Task: estimate the HSE06 on r2SCAN geometries result for an O atom (bonded to 2 Ga and 1 Zn; 3.66 Å from the defect) at an O vacancy holding one H (charge -1; as H on metal; the missing O was bonded to 3 Ga; nearest metals Ga at 1.6 Å, Ga at 2.1 Å, Ga at 2.2 Å, Zn at 3.2 Å and Ga at 3.6 Å) in non-crystalline Ga-Zn oxide of metal composition Ga:Zn = 5:1 (remark: such values missed their lab check; a learned potential made the glass; metals trap two of the electrons).
Answer: ¹⁷O C_Q 4.54 MHz

Q: What does DFT-HSE06 give for a vacancy of Ti in tetragonal SrTiO3 (I4/mcm) (net spin 1 μB at charge -1 and 0 μB at charge -2, in a metastable form at charge -2) (remark: one charge is never the lowest (negative U); depends on the cell's size; may include a distortion of the host itself; such energies were too low in their lab check)?
A: The Franck-Condon photoionization energy for electron release from charge -2 is 2.99 eV, the classical (Franck-Condon) emission energy for radiative hole capture at charge -2 is 0.36 eV and the vertical hole photoionization energy of the defect in charge state -1 is 3.30 eV.